Computed values

- GeSb2Te4 (R-3m, No. 166): rev-vdW-DF2 mean density of states in a window of roughly ±0.2 eV centred on E_F 0.302 states/eV per atom, total-energy difference E − E_I-4m2 -25.19 meV/atom